- low-density amorphous structure of InGaZnO4 at 5.24 grams per cubic centimetre, H atom (neighbours In at 1.83 Å (which has 5 O), Zn at 2.01 Å (4 O); nearest O at 2.55 and 2.61 Å) at interstitial H (charge -1; as H on metal; nearest metals In at 1.8 Å, Zn at 2.0 Å, Zn at 2.4 Å, Zn at 2.5 Å and In at 3.2 Å): LAK on r2SCAN geometries (remark: such values missed their lab check, which had only other elements; a learned potential made the glass; usually not the lowest form at this charge) electric quadrupole coupling constant C_Q of the ²H nucleus 0.038 MHz, EFG asymmetry parameter η 0.51